First-principles data

When the reaction SiH2F* → SiH2* + F* on Si-terminated MnP-type RhSi(011) (axes b < a < c) is calculated with RPBE//rev-vdW-DF2, the energy barrier for the surface reaction from the adsorbed initial state is 0.29 eV.